DFT results

(101)-oriented Ce$_{2}$BiO$_{2}$ surface (I4/mmm), 3.8 Å thick by DFT-PBEsol => nearest-neighbor distance averaged over all atoms 2.383 Å, separation of the film's two opposite outermost atomic planes 1.997 Å, minimum nearest-neighbour distance 2.198 Å
CrTaO4 (Cmmm), (100) surface, 13.0 Å film by DFT-PBE => nearest-neighbor distance averaged over all atoms 1.925 Å, separation of the film's two opposite outermost atomic planes 12.37 Å, minimum nearest-neighbour distance 1.832 Å
(100)-oriented CoNiGeSi surface (P2$_{1}$), 13.5 Å thick by DFT-PBEsol => nearest-neighbor distance averaged over all atoms 2.321 Å, separation of the film's two opposite outermost atomic planes 12.36 Å, minimum nearest-neighbour distance 2.265 Å
(100)-oriented PdAu$_{3}$ surface (I4/mmm), 8.1 Å thick by DFT-PBEsol => nearest-neighbor distance averaged over all atoms 2.796 Å, separation of the film's two opposite outermost atomic planes 6.070 Å, minimum nearest-neighbour distance 2.766 Å
(110)-oriented WGeSi surface (I4mm), 11.5 Å thick by DFT-PBEsol => nearest-neighbor distance averaged over all atoms 2.554 Å, separation of the film's two opposite outermost atomic planes 9.558 Å, minimum nearest-neighbour distance 2.484 Å
Hf$_{3}$ZrSn$_{4}$Te$_{16}$, freestanding sheet by DFT (LDA) => nearest-neighbor distance averaged over all atoms 2.853 Å, thickness between the outermost atoms 3.550 Å, cell length a 14.13 Å, cell parameter along the b axis 15.47 Å, average distance d$_{avg}$ from Zr to the 6 nearest atoms 2.860 Å, average distance d$_{avg}$ from Hf to the 6 nearest atoms 2.838 Å
zirconium monosulfide (ZrS) (P6$_{3}$/mmc), (10-10) face, 8.7 Å thick by DFT-r2SCAN => nearest-neighbor distance averaged over all atoms 2.547 Å, separation of the film's two opposite outermost atomic planes 7.787 Å, minimum nearest-neighbour distance 2.483 Å
(100)-oriented ordered Mg$_{0.6}$Zn$_{0.4}$O surface (C2/m), 4.3 Å thick by DFT-PBEsol => nearest-neighbor distance averaged over all atoms 1.888 Å, separation of the film's two opposite outermost atomic planes 2.934 Å, minimum nearest-neighbour distance 1.857 Å
(010)-oriented TiPdSi$_{2}$ surface (Pmc2$_{1}$), 14.3 Å thick by DFT-PBEsol => nearest-neighbor distance averaged over all atoms 2.425 Å, separation of the film's two opposite outermost atomic planes 13.57 Å, minimum nearest-neighbour distance 2.351 Å
(100)-oriented TiW$_{2}$ surface (Fmmm), 4.8 Å thick by DFT-PBE => nearest-neighbor distance averaged over all atoms 2.578 Å, separation of the film's two opposite outermost atomic planes 3.131 Å, minimum nearest-neighbour distance 2.543 Å
sodium nitrite (NaNO$_{2}$) (Imm2), (010) face, 10.8 Å thick by DFT-r2SCAN => nearest-neighbor distance averaged over all atoms 1.535 Å, separation of the film's two opposite outermost atomic planes 10.19 Å, minimum nearest-neighbour distance 1.242 Å
K2PdF4 (I4/mmm), (001) surface, 6.4 Å film by DFT-PBEsol => nearest-neighbor distance averaged over all atoms 2.289 Å, separation of the film's two opposite outermost atomic planes 4.108 Å, minimum nearest-neighbour distance 2.054 Å
ZnSnCTe (R3m), (11-20) surface, 3.8 Å film by DFT-PBEsol => nearest-neighbor distance averaged over all atoms 2.130 Å, separation of the film's two opposite outermost atomic planes 2.863 Å, minimum nearest-neighbour distance 1.948 Å
(11-20)-oriented Al$_{2}$CS surface (P3m1), 6.9 Å thick by DFT-PBEsol => nearest-neighbor distance averaged over all atoms 1.993 Å, separation of the film's two opposite outermost atomic planes 5.618 Å, minimum nearest-neighbour distance 1.839 Å
FeNiB2 (P21/m), (010) surface, 7.5 Å film by DFT-PBEsol (remark: doubtful) => nearest-neighbor distance averaged over all atoms 1.918 Å, separation of the film's two opposite outermost atomic planes 5.937 Å, minimum nearest-neighbour distance 1.759 Å
Al5P3Sb2 (R3m), (11-20) surface, 4.1 Å film by DFT-PBE => nearest-neighbor distance averaged over all atoms 2.379 Å, separation of the film's two opposite outermost atomic planes 3.071 Å, minimum nearest-neighbour distance 2.304 Å
ZrTi2N3 (I4/mmm), (110) surface, 8.7 Å film by DFT-PBEsol => nearest-neighbor distance averaged over all atoms 2.056 Å, separation of the film's two opposite outermost atomic planes 6.752 Å, minimum nearest-neighbour distance 1.977 Å
dirubidium carbonate (Rb$_{2}$CO$_{3}$) (P6$_{3}$/mcm), (10-11) face, 6.1 Å thick by DFT-r2SCAN => nearest-neighbor distance averaged over all atoms 1.774 Å, separation of the film's two opposite outermost atomic planes 6.654 Å, minimum nearest-neighbour distance 1.285 Å
ordered WTe$_{1.5}$S$_{0.5}$, freestanding sheet by DFT-PBEsol => nearest-neighbor distance averaged over all atoms 2.595 Å, thickness between the outermost atoms 4.222 Å, cell length a 6.680 Å, cell parameter along the b axis 12.18 Å, average distance d$_{avg}$ from Te to the 3 nearest atoms 2.745 Å, average distance d$_{avg}$ from S to the 3 nearest atoms 2.451 Å
(100)-oriented CePt$_{2}$Si$_{2}$ surface (P4/nmm), 8.4 Å thick by DFT-PBEsol => nearest-neighbor distance averaged over all atoms 2.521 Å, separation of the film's two opposite outermost atomic planes 6.558 Å, minimum nearest-neighbour distance 2.359 Å
(100)-oriented Zr$_{2}$N surface (P4$_{2}$/mnm), 5.4 Å thick by DFT-PBEsol => nearest-neighbor distance averaged over all atoms 2.185 Å, separation of the film's two opposite outermost atomic planes 4.108 Å, minimum nearest-neighbour distance 2.124 Å
(100)-oriented In$_{2}$GaSb$_{3}$ surface (I-4m2), 4.6 Å thick by DFT-PBE => nearest-neighbor distance averaged over all atoms 2.751 Å, separation of the film's two opposite outermost atomic planes 3.289 Å, minimum nearest-neighbour distance 2.651 Å
TiNiSi (F-43m), (110) surface, 5.9 Å film by DFT-PBEsol => nearest-neighbor distance averaged over all atoms 2.320 Å, separation of the film's two opposite outermost atomic planes 3.911 Å, minimum nearest-neighbour distance 2.300 Å
hexagonal Gd2O3 (P-3m1), (0001) surface, 6.0 Å film by DFT-PBE => nearest-neighbor distance averaged over all atoms 2.330 Å, separation of the film's two opposite outermost atomic planes 4.272 Å, minimum nearest-neighbour distance 2.256 Å